Calculated properties

With LDA (VWN), we obtain for TiCo (space group Pm-3m) (+2% biaxial strain in the (110) plane, other dimensions held) a density of states within about 0.2 eV of the Fermi level of 1.382 states/eV per atom, a mean Fermi velocity of 3.147 10⁵ m/s, a spin polarisation near the Fermi level of -3.32 % and a largest spin moment on one atom of 0.259 μB.

With PET-OMat-S (machine-learned potential), we obtain for ZnGa6Al (space group P4/mmm) (under an applied pressure of 10 GPa) a volume of 15.7 Å³/atom.

Calculations on Li2PtH6 (space group Fm-3m) (+2% uniaxial strain along [110]) with vdW-DF-C09 yield an energy relative to the unstrained cell of 0.594 meV/atom and a uniaxial stress, positive in tension of 1.208 GPa.

Calculations on Y2V2O7 (space group Fd-3m) with PBEsol yield a volume of 11.2 Å³/atom.

Calculations on La6Co2Pd (space group P-31m) with HISS yield a density of states within about 0.2 eV of the Fermi level of 0.713 states/eV per atom.

Calculations on Ta3W2Mo3 (space group Imm2) (+1% biaxial strain in the (010) plane, other dimensions held) with PET-MAD-S 1.6 (machine-learned potential) yield an energy relative to the unstrained cell of 4.203 meV/atom and a mean in-plane stress, positive in tension of 4.047 GPa.

With PBEsol, we obtain for Co2Ni3Al3 (space group Amm2) (under an applied pressure of 10 GPa) a longest distance from Ni to its first shell of neighbours of 2.898 Å and a change in volume of -4.623 %.

With HSE06, we obtain for Ti6W5Ru (space group Immm) a density of states within about 0.4 eV of the Fermi level of 1.022 states/eV per atom.

Calculations on ordered ScTa0.5Nb0.5O4 (space group Pnc2) (under an applied pressure of 12 GPa) with PBEsol yield a mean electron effective mass of 1.29 m_e.

With r2SCAN, we obtain for Tl2GeSe3 (space group P-1) (under biaxial strain of +1.5% in the (001) plane, other dimensions fixed) (remark: doubtful) a mean electron effective mass of 0.47 m_e.

With MACE-MPA-0 (machine-learned potential), we obtain for Co10CuPd (space group P-6m2) a formation energy of 0.06 eV/atom.

With r2SCAN, we obtain for NiCu6 (space group C2/m) a density of states within about 0.2 eV of the Fermi level of 0.414 states/eV per atom.

Calculations on Zr5B4 (space group R-3m) with PBEsol yield a density of states within about 0.2 eV of the Fermi level of 0.701 states/eV per atom.

Calculations on MoPt4 (space group I4/mmm) with EAM (force field) yield a volume of 15.2 Å³/atom.

Calculations on FePt4Ni4 (space group I4/mmm) (-1.6% [100] uniaxial strain) with PBEsol yield a net magnetic moment of 0.76 μB/atom.

Calculations on MnGaGe (space group P4/nmm) (no spin) with r2SCAN yield a lattice constant a of 3.982 Å, a lattice constant c of 5.493 Å, a density of 7.523 g/cm³ and a mean distance to the nearest neighbour of 2.469 Å. Experimentally, MnGaGe (Cu2Sb type, P4/nmm) has a = 3.963, c = 5.895 Å.